Computed values

* HfZrMoAu (space group P4mm): HSE06 formation energy from the elements -0.35 eV per atom
* Sn₂SrS₃ (space group P-3m1, No. 164): WC (remark: doubtful: it includes the strain energy of another functional's geometry) formation energy from the elements -1.01 eV per atom
* Ag4CaBi2 (space group R-3m): r2SCAN formation energy from the elements -0.21 eV per atom
* AlCu₂Ti₃ (space group P4/mmm, No. 123): r2SCAN-L formation energy from the elements -0.18 eV per atom
* SnCd₂SeS₃ (space group Cm, No. 8): PBEsol formation energy from the elements -0.50 eV per atom
* V2Ir3Sn (space group P4/mmm): r2SCAN+SOC formation energy from the elements -0.29 eV per atom
* Ag₄Au (space group Immm, No. 71): r2SCAN+SOC (remark: doubtful: it includes the strain energy of another functional's geometry) formation energy from the elements -0.04 eV per atom
* ZnCd₂CaTe₄ (space group I-4, No. 82): MS-B86bl formation energy from the elements -0.67 eV per atom